Computed values

Task: estimate the r2SCAN on r2SCAN+rVV10 geometries result for one triplet O2 molecule in amorphous phase of Nb2O5 (at one cell's bottleneck, in a ring of 8 Nb and 8 O atoms, centred 1.94 Å from the nearest atom of the undisturbed glass, closest contact O to O 2.37 Å) (remark: not checked against measurements; a learned potential made the glass; bonds of the glass change; the search can miss sites where the gas takes an electron or reacts; a lower path may be missing).
Answer: barrier to permeation (highest point of the easiest path through the glass, relative to the free gas) 2.17 eV

Q: What does r2SCAN on r2SCAN+rVV10 geometries give for one triplet O2 molecule in amorphous MgAl2O4 (at one cell's bottleneck, centred 1.05 Å from the nearest atom of the undisturbed glass, closest contact O to Al 2.02 Å) (remark: not checked against measurements; a learned potential made the glass; bonds of the glass change; the search can miss sites where the gas takes an electron or reacts; for the intact gas, which may also react with the glass; what the saddle joins is unconfirmed; the gas is partly an ion, which semilocal DFT favours; some of the gas's spin passes to the glass; another electronic state may be lower; a lower path may be missing; the top is approximate, as no saddle converged)?
A: The barrier to permeation (highest point of the easiest path through the glass, relative to the free gas) is 3.74 eV and the barrier to diffusion (highest point of the easiest path through the glass, relative to the lowest site) is 2.09 eV.

Task: estimate the r2SCAN+rVV10 result for one H2O molecule in borosilicate glass with an atomic ratio B:Si = 4:15 (modeled as Si30B8O72) (at one cell's bottleneck, in a ring of 8 Si, 2 B and 10 O atoms, centred 2.24 Å from the nearest atom of the undisturbed glass, closest contact H to O 2.07 Å) (remark: not checked against measurements; the glass is a bond-switching model).
Answer: barrier to permeation (highest point of the easiest path through the glass, relative to the free gas) -0.18 eV, barrier to diffusion (highest point of the easiest path through the glass, relative to the lowest site) 0.40 eV and zero-point correction to the barrier to permeation 0.08 eV

Q: What does r2SCAN on r2SCAN+rVV10 geometries give for one N2 molecule in amorphous phase of SnO2 (at one cell's bottleneck, in a ring of 6 Sn and 6 O atoms, centred 1.28 Å from the nearest atom of the undisturbed glass, closest contact N to O 2.17 Å) (remark: not checked against measurements; a learned potential made the glass; bonds of the glass change; for the intact gas, which may also react with the glass; a lower path may be missing)?
A: The barrier to permeation (highest point of the easiest path through the glass, relative to the free gas) is 5.19 eV and the barrier to diffusion (highest point of the easiest path through the glass, relative to the lowest site) is 2.84 eV.

Q: What does r2SCAN+rVV10 give for one triplet O2 molecule in amorphous phase of ZrO2 (at one cell's bottleneck, in a ring of 4 Zr and 4 O atoms, centred 1.69 Å from the nearest atom of the undisturbed glass, closest contact O to O 2.18 Å) (remark: not checked against measurements; a learned potential made the glass; bonds of the glass change; the search can miss sites where the gas takes an electron or reacts; for the intact gas, which may also react with the glass; the gas is partly an ion, which semilocal DFT favours; some of the gas's spin passes to the glass; a lower path may be missing)?
A: The barrier to permeation (highest point of the easiest path through the glass, relative to the free gas) is 3.99 eV, the barrier to diffusion (highest point of the easiest path through the glass, relative to the lowest site) is 3.22 eV and the zero-point correction to the barrier to permeation is 0.06 eV.

Task: estimate the r2SCAN on r2SCAN+rVV10 geometries result for one Ar atom in amorphous phase of MgSiO3 (at one cell's bottleneck, in a ring of 3 Mg, 3 Si and 6 O atoms, centred 2.03 Å from the nearest atom of the undisturbed glass, closest contact Ar to O 2.45 Å) (remark: not checked against measurements; a learned potential made the glass; bonds of the glass change; one of the path's saddles is unconfirmed, so the barrier may be too low; a lower path may be missing).
Answer: barrier to permeation (highest point of the easiest path through the glass, relative to the free gas) 3.40 eV and barrier to diffusion (highest point of the easiest path through the glass, relative to the lowest site) 2.73 eV

Q: What does rev-vdW-DF2 on r2SCAN+rVV10 geometries give for one H2O molecule in amorphous phase of La2Si2O7 (at one cell's bottleneck, in a ring of 2 La, 4 Si and 6 O atoms, centred 1.7 Å from the nearest atom of the undisturbed glass, closest contact H to O 1.52 Å) (remark: not checked against measurements; a learned potential made the glass; for the intact gas, which may also react with the glass; a lower path may be missing)?
A: The barrier to permeation (highest point of the easiest path through the glass, relative to the free gas) is 1.14 eV.

Task: estimate the PBE0-D3(BJ) on r2SCAN+rVV10 geometries result for one H2O molecule in amorphous phase of Hf2Si2O5N2 (remark: not checked against measurements; a learned potential made the glass; for the intact gas, which may also react with the glass; may be too low, as a cell with no path isn't counted; in some cells the gas reacts beyond the saddle, or a lower path may be missing).
Answer: barrier to permeation (highest point of the easiest path through the glass, relative to the free gas, median over 4 cells) 1.89 eV and barrier to diffusion (highest point of the easiest path through the glass, relative to the lowest site, median over 4 cells) 2.93 eV

Task: estimate the r2SCAN on r2SCAN+rVV10 geometries result for one H2O molecule in amorphous CaMgSi2O6 (at one cell's bottleneck, in a ring of 3 Mg, 2 Si and 5 O atoms, centred 1.52 Å from the nearest atom of the undisturbed glass, closest contact H to O 1.54 Å) (remark: not checked against measurements; a learned potential made the glass; bonds of the glass change; for the intact gas, which may also react with the glass; one of the path's saddles is unconfirmed, so the barrier may be too low; a lower path may be missing).
Answer: barrier to permeation (highest point of the easiest path through the glass, relative to the free gas) 0.52 eV and barrier to diffusion (highest point of the easiest path through the glass, relative to the lowest site) 1.72 eV

Q: What does r2SCAN on r2SCAN+rVV10 geometries give for one triplet O2 molecule in amorphous phase of Y2Si2O7 (at one cell's bottleneck, in a ring of 2 Y, 4 Si and 6 O atoms, centred 1.34 Å from the nearest atom of the undisturbed glass, closest contact O to O 2.39 Å) (remark: not checked against measurements; a learned potential made the glass; bonds of the glass change; the search can miss sites where the gas takes an electron or reacts; a lower path may be missing)?
A: The barrier to permeation (highest point of the easiest path through the glass, relative to the free gas) is 2.66 eV and the barrier to diffusion (highest point of the easiest path through the glass, relative to the lowest site) is 2.21 eV.

Q: What does r2SCAN on r2SCAN+rVV10 geometries give for one triplet O2 molecule in non-crystalline SiOₓ of composition x = 1.75 (Si40O70 cell) (at one cell's bottleneck, in a ring of 7 Si and 7 O atoms, centred 1.9 Å from the nearest atom of the undisturbed glass, closest contact O to O 2.48 Å) (remark: not checked against measurements; the glass is a bond-switching model; the search can miss sites where the gas takes an electron or reacts)?
A: The barrier to permeation (highest point of the easiest path through the glass, relative to the free gas) is 1.09 eV and the barrier to diffusion (highest point of the easiest path through the glass, relative to the lowest site) is 1.19 eV.

Q: What does PBE0-D3(BJ) on r2SCAN+rVV10 geometries give for one HF molecule in amorphous phase of GeO2 (at one cell's bottleneck, in a ring of 9 Ge and 9 O atoms, centred 2.43 Å from the nearest atom of the undisturbed glass, closest contact H to O 1.75 Å) (remark: not checked against measurements; a learned potential made the glass)?
A: The barrier to permeation (highest point of the easiest path through the glass, relative to the free gas) is -0.06 eV and the barrier to diffusion (highest point of the easiest path through the glass, relative to the lowest site) is 0.40 eV.

Task: estimate the r2SCAN on r2SCAN+rVV10 geometries result for one H2O molecule in amorphous phase of As2Se3 (at one cell's bottleneck, centred 2.18 Å from the nearest atom of the undisturbed glass, closest contact H to Se 2.22 Å) (remark: not checked against measurements; a learned potential made the glass; a lower path may be missing).
Answer: barrier to permeation (highest point of the easiest path through the glass, relative to the free gas) 0.44 eV and barrier to diffusion (highest point of the easiest path through the glass, relative to the lowest site) 0.83 eV

Task: estimate the r2SCAN+rVV10 result for one Ne atom in amorphous phase of ZrSiO4 (at one cell's bottleneck, in a ring of 5 Zr, 4 Si and 9 O atoms, centred 2.06 Å from the nearest atom of the undisturbed glass, closest contact Ne to O 2.34 Å) (remark: not checked against measurements; a learned potential made the glass).
Answer: barrier to permeation (highest point of the easiest path through the glass, relative to the free gas) 0.77 eV, barrier to diffusion (highest point of the easiest path through the glass, relative to the lowest site) 0.80 eV and zero-point correction to the barrier to permeation 0.03 eV

Task: estimate the rev-vdW-DF2 on r2SCAN+rVV10 geometries result for one Ne atom in hydrogenated amorphous silicon carbonitride (SiCN:H) with 21% H (modelled as Si46N32C26H28) (at one cell's bottleneck, in a ring of 10 Si, 7 C and 3 N atoms, centred 1.83 Å from the nearest atom of the undisturbed glass, closest contact Ne to H 1.97 Å) (remark: not checked against measurements; the glass is a bond-switching model).
Answer: barrier to permeation (highest point of the easiest path through the glass, relative to the free gas) 0.35 eV and barrier to diffusion (highest point of the easiest path through the glass, relative to the lowest site) 0.45 eV

Q: What does PBE0-D3(BJ) on r2SCAN+rVV10 geometries give for one triplet O2 molecule in amorphous phase of Al3O3N (at one cell's bottleneck, centred 1.4 Å from the nearest atom of the undisturbed glass, closest contact O to Al 1.93 Å) (remark: not checked against measurements; a learned potential made the glass; bonds of the glass change; the search can miss sites where the gas takes an electron or reacts; for the intact gas, which may also react with the glass; the gas reacts beyond the saddle; the gas is partly an ion, which semilocal DFT favours; some of the gas's spin passes to the glass; a lower path may be missing)?
A: The barrier to permeation (highest point of the easiest path through the glass, relative to the free gas) is 5.31 eV and the barrier to diffusion (highest point of the easiest path through the glass, relative to the lowest site) is 3.64 eV.

Q: What does r2SCAN+rVV10 give for one He atom in amorphous phase of Sc2O3 (at one cell's bottleneck, in a ring of 4 Sc and 4 O atoms, centred 1.51 Å from the nearest atom of the undisturbed glass, closest contact He to Sc 2.15 Å) (remark: not checked against measurements; a learned potential made the glass; bonds of the glass change; a lower path may be missing)?
A: The barrier to permeation (highest point of the easiest path through the glass, relative to the free gas) is 1.85 eV, the barrier to diffusion (highest point of the easiest path through the glass, relative to the lowest site) is 1.60 eV and the zero-point correction to the barrier to permeation is 0.07 eV.

Q: What does r2SCAN on r2SCAN+rVV10 geometries give for one He atom in amorphous LaAlO3 (at one cell's bottleneck, in a ring of 3 Al, 1 La and 4 O atoms, centred 2.04 Å from the nearest atom of the undisturbed glass, closest contact He to O 2.20 Å) (remark: not checked against measurements; a learned potential made the glass)?
A: The barrier to permeation (highest point of the easiest path through the glass, relative to the free gas) is 1.14 eV.

Q: What does r2SCAN on r2SCAN+rVV10 geometries give for one HCl molecule in amorphous phase of TiSi2O6 (at one cell's bottleneck, in a ring of 3 Ti, 3 Si and 6 O atoms, centred 2.05 Å from the nearest atom of the undisturbed glass, closest contact H to O 2.16 Å) (remark: not checked against measurements; a learned potential made the glass; for the intact gas, which may also react with the glass)?
A: The barrier to permeation (highest point of the easiest path through the glass, relative to the free gas) is 1.82 eV and the barrier to diffusion (highest point of the easiest path through the glass, relative to the lowest site) is 2.02 eV.

Q: What does r2SCAN+rVV10 give for one HF molecule in amorphous SiO2 of ordinary density, built by bond switching (at one cell's bottleneck, in a ring of 8 Si and 8 O atoms, centred 2.02 Å from the nearest atom of the undisturbed glass, closest contact H to O 1.50 Å) (remark: not checked against measurements; the glass is a bond-switching model)?
A: The barrier to permeation (highest point of the easiest path through the glass, relative to the free gas) is 0.21 eV, the barrier to diffusion (highest point of the easiest path through the glass, relative to the lowest site) is 0.80 eV and the zero-point correction to the barrier to permeation is 0.09 eV.

Task: estimate the PBE0-D3(BJ) on r2SCAN+rVV10 geometries result for one triplet O2 molecule in amorphous phase of HfO2 (at one cell's bottleneck, in a ring of 4 Hf and 4 O atoms, centred 1.64 Å from the nearest atom of the undisturbed glass, closest contact O to O 2.11 Å) (remark: not checked against measurements; a learned potential made the glass; bonds of the glass change; the search can miss sites where the gas takes an electron or reacts; for the intact gas, which may also react with the glass; the gas is partly an ion, which semilocal DFT favours; some of the gas's spin passes to the glass; a lower path may be missing).
Answer: barrier to permeation (highest point of the easiest path through the glass, relative to the free gas) 3.59 eV and barrier to diffusion (highest point of the easiest path through the glass, relative to the lowest site) 2.33 eV

Q: What does r2SCAN+rVV10 give for one CO2 molecule in amorphous phase of GeSe2 (at one cell's bottleneck, centred 1.75 Å from the nearest atom of the undisturbed glass, closest contact C to Se 2.99 Å) (remark: not checked against measurements; a learned potential made the glass; counted from a lower form of the glass)?
A: The barrier to permeation (highest point of the easiest path through the glass, relative to the free gas) is 0.88 eV, the barrier to diffusion (highest point of the easiest path through the glass, relative to the lowest site) is 1.32 eV and the zero-point correction to the barrier to permeation is 0.02 eV.

Task: estimate the rev-vdW-DF2 on r2SCAN+rVV10 geometries result for one N2 molecule in amorphous phase of Zr2Al2O7 (remark: not checked against measurements; a learned potential made the glass; for the intact gas, which may also react with the glass; in some cells the gas is partly an ion, which semilocal DFT favours, or one of the path's saddles is unconfirmed, so the barrier may be too low, or a lower path may be missing, or the barrier is only a lower bound for its path).
Answer: barrier to permeation (highest point of the easiest path through the glass, relative to the free gas, median over 5 cells) 4.89 eV and barrier to diffusion (highest point of the easiest path through the glass, relative to the lowest site, median over 5 cells) 3.62 eV

Q: What does r2SCAN on r2SCAN+rVV10 geometries give for one He atom in amorphous Ta2O5 (at one cell's bottleneck, in a ring of 6 Ta and 6 O atoms, centred 1.73 Å from the nearest atom of the undisturbed glass, closest contact He to O 2.09 Å) (remark: not checked against measurements; a learned potential made the glass)?
A: The barrier to permeation (highest point of the easiest path through the glass, relative to the free gas) is 0.87 eV and the barrier to diffusion (highest point of the easiest path through the glass, relative to the lowest site) is 0.82 eV.

Q: What does r2SCAN on r2SCAN+rVV10 geometries give for one Kr atom in amorphous phase of Al2SiO5 (remark: not checked against measurements; a learned potential made the glass; in some cells one of the path's saddles is unconfirmed, so the barrier may be too low)?
A: The barrier to permeation (highest point of the easiest path through the glass, relative to the free gas, median over 5 cells) is 3.91 eV.

Q: What does rev-vdW-DF2 on r2SCAN+rVV10 geometries give for one Ar atom in amorphous phase of Ga2O3 (at one cell's bottleneck, centred 1.81 Å from the nearest atom of the undisturbed glass, closest contact Ar to O 2.50 Å) (remark: not checked against measurements; a learned potential made the glass; bonds of the glass change; what the saddle joins is unconfirmed; a lower path may be missing; the top is approximate, as no saddle converged)?
A: The barrier to permeation (highest point of the easiest path through the glass, relative to the free gas) is 5.37 eV and the barrier to diffusion (highest point of the easiest path through the glass, relative to the lowest site) is 4.22 eV.

Q: What does PBE0-D3(BJ) on r2SCAN+rVV10 geometries give for one N2 molecule in amorphous phase of HfAl2O5 (at one cell's bottleneck, centred 1.89 Å from the nearest atom of the undisturbed glass, closest contact N to O 2.03 Å) (remark: not checked against measurements; a learned potential made the glass; for the intact gas, which may also react with the glass; the gas reacts beyond the saddle; the gas is partly an ion, which semilocal DFT favours; a lower path may be missing)?
A: The barrier to permeation (highest point of the easiest path through the glass, relative to the free gas) is 5.70 eV and the barrier to diffusion (highest point of the easiest path through the glass, relative to the lowest site) is 4.88 eV.

Q: What does r2SCAN+rVV10 give for one NH3 molecule in amorphous SiO2 with one OH group to six Si (modelled as Si36O75H6) (at one cell's bottleneck, centred 2.04 Å from the nearest atom of the undisturbed glass, closest contact H to O 2.18 Å) (remark: not checked against measurements; the glass is a bond-switching model; one of the path's saddles is unconfirmed, so the barrier may be too low; a lower path may be missing)?
A: The barrier to permeation (highest point of the easiest path through the glass, relative to the free gas) is -0.11 eV, the barrier to diffusion (highest point of the easiest path through the glass, relative to the lowest site) is 0.73 eV and the zero-point correction to the barrier to permeation is 0.06 eV.

Task: estimate the r2SCAN on r2SCAN+rVV10 geometries result for one triplet O2 molecule in amorphous Na2Si2O5 (at one cell's bottleneck, in a ring of 4 Na, 2 Si and 6 O atoms, centred 1.42 Å from the nearest atom of the undisturbed glass, closest contact O to O 2.56 Å) (remark: not checked against measurements; a learned potential made the glass; bonds of the glass change; the search can miss sites where the gas takes an electron or reacts).
Answer: barrier to permeation (highest point of the easiest path through the glass, relative to the free gas) 1.01 eV and barrier to diffusion (highest point of the easiest path through the glass, relative to the lowest site) 1.12 eV

Q: What does r2SCAN+rVV10 give for one NH3 molecule in amorphous phase of GeS2 (at one cell's bottleneck, centred 2.67 Å from the nearest atom of the undisturbed glass, closest contact H to S 2.60 Å) (remark: not checked against measurements; a learned potential made the glass; one of the path's saddles is unconfirmed, so the barrier may be too low; a lower path may be missing)?
A: The barrier to permeation (highest point of the easiest path through the glass, relative to the free gas) is -0.03 eV, the barrier to diffusion (highest point of the easiest path through the glass, relative to the lowest site) is 1.26 eV and the zero-point correction to the barrier to permeation is 0.05 eV.

Task: estimate the PBE0-D3(BJ) on r2SCAN+rVV10 geometries result for one Cl2 molecule in BPSG (Si28B6P4O75 model, Si:B:P = 14:3:2) (at one cell's bottleneck, in a ring of 8 Si, 1 B, 2 P and 11 O atoms, centred 1.82 Å from the nearest atom of the undisturbed glass, closest contact Cl to O 2.68 Å) (remark: not checked against measurements; the glass is a bond-switching model).
Answer: barrier to permeation (highest point of the easiest path through the glass, relative to the free gas) 1.15 eV and barrier to diffusion (highest point of the easiest path through the glass, relative to the lowest site) 1.56 eV

Q: What does rev-vdW-DF2 on r2SCAN+rVV10 geometries give for one Ne atom in amorphous phase of ZnSnO3 (at one cell's bottleneck, in a ring of 4 Sn, 1 Zn and 5 O atoms, centred 1.63 Å from the nearest atom of the undisturbed glass, closest contact Ne to O 2.20 Å) (remark: not checked against measurements; a learned potential made the glass; the energy may include a settling of the glass)?
A: The barrier to permeation (highest point of the easiest path through the glass, relative to the free gas) is 2.20 eV.